Simulation summary

Q: What does r²SCAN give for AgCuZnSiSe4 (space group I-4) (-0.5% biaxial strain in the (100) plane)?
A: The calculated minimum direct band gap is 0.707 eV.